First-principles data

transition-state theory on rev-vdW-DF2//r2SCAN+rVV10 gives the reaction HfCp(NMe2)3 → Hf(C5H5)(NMe2)2* + NMe2* (HfCp(NMe2)3 = (cyclopentadienyl)tris(dimethylamido)hafnium) on clean Cu(100) surface (1.01 nm² cell, gas at 10 Pa) (remark: this method missed its lab check on sticking probabilities; crowded by its periodic images) a common logarithm of the rate coefficient for the reverse process (per second) at 250 °C of 2.9.
transition-state theory on rev-vdW-DF2//r2SCAN+rVV10 gives the reaction APTES → SiC9H23NO3* (in which the surface's N-Si bond parts; APTES = (3-aminopropyl)triethoxysilane) on a-Si3N4 slab terminated by NH2 (4.3 nm⁻²) and NH (4.3 nm⁻²) (1.16 nm² cell, gas at 10 Pa) (remark: this method missed its lab check on sticking probabilities; its edge-sharing tetrahedra may be unusually reactive; one patch of a glass that a learned potential made; other bonds change too; the slab has a lower form) a common logarithm of the rate coefficient for the reverse process (per second) at 250 °C of -2.5.
transition-state theory on optB88-vdW//r2SCAN+rVV10 predicts that the reaction C8H20NSi* → CH2* + C7H18NSi* at a full inhibitor layer of (tert-butyl)(dimethylamino)dimethylsilane (bound by SiMe2(tBu)(NMe2) → SiC8H20N* + ½ H2; 2.0 per nm²) on clean W(110) surface (1.48 nm² cell) (remark: r2SCAN+rVV10 missed its lab check on layers' densities and losses; the products may lie far above their lowest places; with estimated vibrations) has a common logarithm of the rate coefficient for the reverse process (per second) at 250 °C of 8.7.
transition-state theory on rev-vdW-DF2//r2SCAN+rVV10 gives the reaction Hf(NMe2)4 → C8H23HfN4* + H* (by C-H scission; Hf(NMe2)4 = tetrakis(dimethylamido)hafnium) at a full inhibitor layer of acetylacetone (enol) (bound by Hacac → C5H7O2* + H*; 2.6 per nm²) on clean C54-TiSi2(001) surface (1.57 nm² cell, gas at 10 Pa) (remark: not checked against measurements; other bonds change too; the slab has a lower form; with estimated vibrations) a common logarithm of the rate coefficient for the reverse process (per second) at 250 °C of -0.2.
transition-state theory on HSE06-D3(BJ)//r2SCAN+rVV10 gives the reaction O-H* + MoCl5 → O-MoCl4* + HCl at a full inhibitor layer of acetylacetone (enol) (bound by Hacac + OH* → C5H7O2* + H2O; 3.3 per nm²) on amorphous HfO2 with 6.7 OH per nm² (1.19 nm² cell, gas at 10 Pa) (remark: not checked against measurements; a product has no bond to the surface, and might desorb; a surface atom is drawn up, over an unknown barrier; from a constrained structure, not a true saddle; one patch of a glass that a learned potential made; with estimated vibrations) a common logarithm of the rate coefficient for the reverse process (per second) at 400 °C of 2.5.
transition-state theory on rev-vdW-DF2//r2SCAN+rVV10 gives the reaction C4H10O3P* + H2O → BuPO3H2 + OH* at a full inhibitor layer of butylphosphonic acid (bound by BuPO3H2 → PC4H10O3* + ½ H2; 5.6 per nm²) on clean TiN(100) surface (1.78 nm² cell, gas at 10 Pa) (remark: r2SCAN+rVV10 missed its lab check on layers' densities and losses; a higher saddle may lie on the way) a common logarithm of the rate coefficient for the reverse process (per second) at 250 °C of 9.1 and a lg of the reactive collision probability at the surface at 250 °C of -19.5.
transition-state theory on r2SCAN+rVV10 predicts that the reaction [C6H6N]* + MoCl5 → Cl* + [C6H6N]MoCl4* at a full inhibitor layer of aniline (bound by aniline → C6H6N* + ½ H2; 3.3 per nm²) on bare Ru(10-10) (0.92 nm² cell, gas at 10 Pa) (remark: not checked against measurements; each molecule is taken to wait as the bound ion; its electronic state is in doubt; r2SCAN+rVV10's magnetism here may be an artefact; with estimated vibrations) has a common logarithm of the rate coefficient for the reverse process (per second) at 400 °C of 9.7.
transition-state theory on r2SCAN+rVV10 predicts that the reaction Ru(PhEt)(Et-chd) → Ru(PhEt)* + Et-chd* (Ru(PhEt)(Et-chd) = (1-ethyl-1,4-cyclohexadiene)(ethylbenzene)ruthenium) on clean Co(0001) surface (1.47 nm² cell, gas at 10 Pa) (remark: this method missed its lab check on sticking probabilities; from a constrained structure, not a true saddle; with estimated vibrations) has a common logarithm of the rate coefficient for the reverse process (per second) at 250 °C of -7.7 and a lg of the reactive collision probability at the surface at 250 °C of 0.0.
transition-state theory on optB88-vdW//r2SCAN+rVV10 predicts that the reaction MoCl5 → MoCl4* + Cl* at a full inhibitor layer of 3-hexyne (bound by hexyne + H* → C6H11*; 2.8 per nm²), less one molecule per cell, on wurtzite CoO(0001) with 5.7 bridging OH per nm² (a model of native cobalt oxide) (1.40 nm² cell, gas at 10 Pa) (remark: not checked against measurements; a surface atom is drawn up, over an unknown barrier; this method nearly closes the oxide's gap; with estimated vibrations) has a common logarithm of the rate coefficient for the reverse process (per second) at 400 °C of 9.5.
transition-state theory on HSE06-D3(BJ)//r2SCAN+rVV10 gives the reaction Cl* + HfCp(NMe2)3 → NMe2* + Hf(C5H5)Cl(NMe2)2 (HfCp(NMe2)3 = (cyclopentadienyl)tris(dimethylamido)hafnium) on Si(100)-(2×1), with one Cl on each dimer atom (1.18 nm² cell, gas at 10 Pa) (remark: r2SCAN+rVV10 missed its lab check on sticking probabilities; a lower path may exist) a common logarithm of the rate coefficient for the reverse process (per second) at 250 °C of -8.5 and a lg of the reactive collision probability at the surface at 250 °C of -15.7.
transition-state theory on optB88-vdW//r2SCAN+rVV10 gives the reaction C4H10O3P* + H2O → BuPO3H2 + OH* at a full inhibitor layer of butylphosphonic acid (bound by BuPO3H2 → PC4H10O3* + ½ H2; 5.2 per nm²) on distorted cubic TaN(100), bare (1.54 nm² cell, gas at 10 Pa) (remark: r2SCAN+rVV10 missed its lab check on layers' densities and losses; other bonds change too; the ideal slab's distortion is peculiar to this cell; the reference surface relaxed to a lower form) a common logarithm of the rate coefficient for the reverse process (per second) at 250 °C of 10.8.
transition-state theory on HSE06-D3(BJ)//r2SCAN+rVV10 predicts that the reaction O-H* + Ru(tmm)(CO)3 → O-Ru(CO)3(tmm·H)* (Ru(tmm)(CO)3 = tricarbonyl(trimethylenemethane)ruthenium) at a full inhibitor layer of pyridine (bound by pyridine → C5H4N* + H*; 2.0 per nm²) on amorphous MoO3 surface bearing 4.1 OH groups per square nanometer, a model of the native oxide on Mo metal (1.46 nm² cell, gas at 10 Pa) (remark: not checked against measurements; a structure isn't fully relaxed; from a constrained structure, not a true saddle; its electronic state is in doubt; one patch of a glass that a learned potential made; with estimated vibrations) has a common logarithm of the rate coefficient for the reverse process (per second) at 250 °C of 4.3.
transition-state theory on optB88-vdW//r2SCAN+rVV10 predicts that the reaction C2H3O2* + H2O → AcOH + OH* at a full inhibitor layer of acetic acid (bound by AcOH → C2H3O2* + ½ H2; 7.2 per nm²) on bare Pt(111) (1.67 nm² cell, gas at 10 Pa) (remark: r2SCAN+rVV10 missed its lab check on layers' densities and losses; a higher saddle may lie on the way) has a common logarithm of the rate coefficient for the reverse process (per second) at 250 °C of 6.5 and a lg of the reactive collision probability at the surface at 250 °C of -6.4.
transition-state theory on rev-vdW-DF2//r2SCAN+rVV10 gives the reaction butanal → butanal* (bound by its C and its O, with one of the surface's OH pulled off it and onto the C in the product's settled form) on amorphous Al2O3 with 7.2×10¹⁴ OH/cm² (1.11 nm² cell, gas at 10 Pa) (remark: this method missed its lab check on sticking probabilities; one patch of a glass that a learned potential made; the slab has a lower form) a common logarithm of the rate coefficient for the reverse process (per second) at 250 °C of 1.8.
transition-state theory on r2SCAN+rVV10 predicts that the reaction Mo(CO)6 → Mo(CO)5* + CO* at a full inhibitor layer of butanethiol (bound by BuSH → C4H9S* + ½ H2; 5.9 per nm²) on clean Mo(110) surface (1.54 nm² cell, gas at 10 Pa) (remark: not checked against measurements; a higher saddle may lie on the way; from a constrained structure, not a true saddle; other bonds change too; the inhibitors move aside, over an unknown barrier; the top is only an upper limit; the top may be a constrained point on the way into the layer; with estimated vibrations) has a common logarithm of the rate coefficient for the reverse process (per second) at 250 °C of -9.8.